Computed values

wurtzite zinc telluride(11$\bar{2}$0) surface (space group P6$_{3}$mc), 8.7-Å-thick slab | LDA (remark: doubtful: it includes the strain energy of another functional's geometry) | surface energy 0.38 J/m2; vs measured: ZnTe (F-43m): surface energy 0.56 J/m² ((110) face, fracture energy, fracture experiments)
bcc gold(111) surface, 13.1-Å-thick slab | EAM (force field) | surface energy 0.99 J/m2; vs measured: Au (fcc, Fm-3m): mean surface energy 1.4 J/m² (solid surface tension)
Sn$_{2}$CGe(11$\bar{2}$0) surface (space group R3m), 7.8-Å-thick slab | MACE-MPA-0 (machine-learned potential) | surface energy 0.58 J/m2
rock salt thallium bromide(001) surface (space group Fm$\bar{3}$m), 13.5-Å-thick slab | optB88-vdW | surface energy 0.19 J/m2
FeNiCu(11$\bar{2}$0) surface (space group P3m1), 3.7-Å-thick slab | EAM (force field) | surface energy 1.84 J/m2
Na$_{2}$CoGaO$_{4}$(010) surface (space group C2/m), 5.9-Å-thick slab | PBEsol | surface energy 1.49 J/m2
Ti (space group P6/mmm), (0001) surface, 7.5 Å film | MACE-MPA-0 (machine-learned potential) | surface energy 2.37 J/m2; vs measured: Ti (phase not stated): mean surface energy 1.69 J/m² (at melting point)
Cr$_{3}$Se$_{4}$(001) surface (space group C2/m), 16.8-Å-thick slab | r2SCAN (remark: doubtful: it includes the strain energy of another functional's geometry) | surface energy 1.22 J/m2
zirconium titanate(001) surface (space group I4$_{1}$/a), 5.2-Å-thick slab | PBE (remark: doubtful: it includes the strain energy of another functional's geometry) | surface energy 0.72 J/m2
Cd$_{2}$ZnTe$_{3}$(11$\bar{2}$0) surface (space group P3m1), 9.2-Å-thick slab | SevenNet-l3i5+D3(BJ) (machine-learned potential) | surface energy 0.34 J/m2
diruthenium phosphide(111) surface (space group Fm$\bar{3}$m), 9.5-Å-thick slab | LDA (remark: doubtful: it includes the strain energy of another functional's geometry) | surface energy 2.27 J/m2
In$_{2}$AlAsSb$_{2}$(11$\bar{2}$0) surface (space group P3m1), 8.8-Å-thick slab | r2SCAN (remark: doubtful: it includes the strain energy of another functional's geometry) | surface energy 0.39 J/m2